DFT results

PBEsol+DMFT predicts that L21 Co2FeSi has a largest lasting moment of a d shell in the paramagnet of 2.482 μB and a largest instantaneous moment of a d shell of 2.696 μB.
PBEsol+DMFT predicts that Co2Pd6Ni (Fmmm) (-1.5% biaxial strain in the (001) plane) has a largest lasting moment of a d shell in the paramagnet of 1.892 μB and a largest instantaneous moment of a d shell of 2.007 μB.
PBEsol+DMFT predicts that WNi4 (I4/m) has a largest lasting moment of a d shell in the paramagnet of 0.092 μB, a largest instantaneous moment of a d shell of 1.043 μB and a mass enhancement of the quasiparticles of 1.379.
PBEsol+DMFT predicts that LiY2RuO6 (C2/m) (at 5 GPa) has a largest lasting moment of a d shell in the paramagnet of 2.299 μB and a largest instantaneous moment of a d shell of 2.621 μB.
PBEsol+DMFT gives Ni1 S6 Ti3 (R-3, rhombohedral) (+1.6% biaxial strain in the (0001) plane) a largest lasting moment of a d shell in the paramagnet of 0.321 μB, a largest instantaneous moment of a d shell of 1.499 μB and a mass enhancement of the quasiparticles of 1.479.
PBEsol+DMFT gives Co3 Fe3 Ni2 (Immm, orthorhombic) a largest lasting moment of a d shell in the paramagnet of 2.296 μB and a largest instantaneous moment of a d shell of 2.612 μB.
PBEsol+DMFT predicts that Y6CoBiSb (P-6) has a largest lasting moment of a d shell in the paramagnet of 0.222 μB, a largest instantaneous moment of a d shell of 1.492 μB and a mass enhancement of the quasiparticles of 1.068.
PBEsol+DMFT predicts that V7Ru (I4/mmm) has a largest lasting moment of a d shell in the paramagnet of 0.337 μB, a largest instantaneous moment of a d shell of 1.914 μB and a mass enhancement of the quasiparticles of 1.285.
PBEsol+DMFT predicts that Fe1 N2 Sr1 (Cmce, orthorhombic) (+0.75% biaxial strain in the (100) plane) has a largest lasting moment of a d shell in the paramagnet of 0.640 μB, a largest instantaneous moment of a d shell of 1.975 μB and a mass enhancement of the quasiparticles of 1.616.
PBEsol+DMFT predicts that Cu1 Ni3 Pt4 (P4/mmm, tetragonal) (+1% uniaxial strain along [001]) has a largest lasting moment of a d shell in the paramagnet of 0.338 μB, a largest instantaneous moment of a d shell of 1.060 μB and a mass enhancement of the quasiparticles of 1.537.
PBEsol+DMFT gives Fe2 Ni5 Pd5 (Pmmm, orthorhombic) (Pmmm order with 33% unlike pairs) a largest lasting moment of a d shell in the paramagnet of 2.975 μB and a largest instantaneous moment of a d shell of 3.082 μB.
PBEsol+DMFT gives Al4 Cu1 Rh2 (R-3m, rhombohedral) a largest lasting moment of a d shell in the paramagnet of 0.000 μB, a largest instantaneous moment of a d shell of 1.076 μB and a mass enhancement of the quasiparticles of 1.032.
PBEsol+DMFT predicts that YTi2N3 (I4/mmm) (on the lattice of YZr2N3) has a largest lasting moment of a d shell in the paramagnet of 0.142 μB, a largest instantaneous moment of a d shell of 1.428 μB and a mass enhancement of the quasiparticles of 1.276.
PBEsol+DMFT gives Mn2 V1 (Fd-3m, cubic) a largest lasting moment of a d shell in the paramagnet of 0.422 μB, a largest instantaneous moment of a d shell of 1.997 μB and a mass enhancement of the quasiparticles of 1.450.
PBEsol+DMFT predicts that NbWPd8 (P4/m) has a largest lasting moment of a d shell in the paramagnet of 0.138 μB, a largest instantaneous moment of a d shell of 1.753 μB and a mass enhancement of the quasiparticles of 1.060.
PBEsol+DMFT predicts that Ti4Cr3C2N5 (R3m) has a largest lasting moment of a d shell in the paramagnet of 2.531 μB and a largest instantaneous moment of a d shell of 2.835 μB.